compound  space group  case  method  ionization potential [eV]
KReO4  I41/a  (110) surface, ending in O over O, from the bulk band edges  DFT-HSE06  8.8
Ba3SrTa2O9  P-3m1  (01-11) surface, ending in BaO over Ba, from the bulk band edges  DFT-r2SCAN  3.8
AgCuIn$_{2}$S$_{4}$(110) surface  I$\bar{4}$  top layer S, then AgIn, from the bulk band edges  DFT-HSE06  6.0
CrTi$_{2}$O$_{5}$(010) surface  P$\bar{1}$  top layer Cr$_{2}$O$_{2}$, then O, from the bulk band edges  DFT-HSE06  4.4
calcite CaCO3  R-3c  (10-14) surface, ending in O over CaCO, from the bulk band edges  DFT-HSE06  7.5
ordered CuIn$_{0.5}$Al$_{0.5}$Se$_{0.5}$S$_{1.5}$(10$\bar{1}$) surface  P1  top layer S, then Al, from the bulk band edges  DFT-r2SCAN  5.6
α-quartz GeO2  P3121  (10-10) surface, ending in Ge over O, from the bulk band edges  DFT-HSE06  11.0
Sc2AlF9  P-3m1  (01-11) surface, ending in half a plane of F over F and Sc2AlF6, from the bulk band edges  DFT-r2SCAN  11.0